First-principles data

rev-vdW-DF2//r²SCAN+rVV10 predicts that the reaction O-H* + MoCl5 → O-MoCl4* + HCl at a full inhibitor layer of aniline (bound by aniline + OH* → C6H6N* + H2O; 4.2 per nm²) on OH-terminated amorphous HfO2 (6.7 OH nm⁻²) (1.19 nm² cell) (remark: not checked against measurements; one patch of a glass that a learned potential made; the adsorbed precursor is ionized, so this holds only at about one per cell) has a reaction barrier from the adsorbed state of 2.87 eV.
LC-ωPBE-D3(BJ)/SMD//B3LYP-D4 with no outer waters gives the aqueous conversion of [CeF(OH)(H2O)5]⁺ (distorted capped trigonal prismatic, doublet) to [CeF(OH)(H2O)3]⁺ (trigonal bipyramidal, doublet) (balanced by liquid water) (remark: not checked against measurements) a ΔG° at 25 °C of -16.2 kJ/mol.